Simulation summary

KH [Fm-3m], K vacancy / r2SCAN with HSE06 band edges (remark: further charges may be stable) / charge-state transition level (+/-) referenced to the VBM 2.22 eV / charge-state transition level (+/-) under the CBM 2.28 eV
(1 0 3) CoNi5 surface [P4/mmm, tetragonal], top layer CoNi5, then CoNi5 / r²SCAN / surface formation energy 2.2 J/m^2
(10-10) BaCaAs2 surface [P-6m2, hexagonal], top layer Ca, then 2 As, from the bulk band edges / HSE06 / valence band maximum below the vacuum level 2.6 eV
Cs2Ni3S4 [P63/mmc, hexagonal] / r2SCAN+rVV10 with HSE06 band edges / n-type Fermi-level limit below the conduction band edge -0.36 eV
MgCdSn2As4 [I-4, tetragonal], substitutional cobalt impurity at the tin site, site 2d at 0 0.5 0.75, in the growth that favours it most / r2SCAN+rVV10 with HSE06 band edges / E_f(q = +1, EF = E_VBM) 2.21 eV / E_f(q = 0, EF = E_VBM) 2.32 eV / E_f(q = -1, EF = E_VBM) 2.73 eV / E_f(q = -2, EF = E_VBM) 3.50 eV
(0 1 0) Ca3TeO6 surface [P21/c, monoclinic], top layer O, then O and CaO, from the bulk band edges / r²SCAN / valence band maximum below the vacuum level 6.7 eV
UV3O10 [P-1], (001) surface, ending in O over O / r2SCAN+U / outward shift δz of outer O atoms with respect to mid-slab 0.06 angstrom
SrCuScSe2S [Cmcm, orthorhombic], substitutional magnesium impurity at the scandium site / HSE06 / charge-state transition level (0/-) referenced to the VBM 0.02 eV / charge-state transition level (0/-) under the CBM 1.59 eV
LaLu0.25Rh0.75O3 [Pnma, orthorhombic], randomly substituted solid solution / r²SCAN / volume 13 Å^3/atom
Mg6TiO8 [Fm-3m, cubic], interstitial magnesium / r2SCAN with HSE06 band edges (remark: further charges may be stable) / charge-state transition level (2+/+) referenced to the VBM 3.79 eV / charge-state transition level (2+/+) under the CBM 1.68 eV
SrAl2In2 [I4/mmm, tetragonal], randomly substituted solid solution / r²SCAN / formation enthalpy -0.3 eV atom⁻¹
(0001) 1T-VSe2 surface, top layer Se, then V / r2SCAN+rVV10 / cleavage energy 24.1 meV/Å² / directionally averaged tensile surface stress 0.2 N/m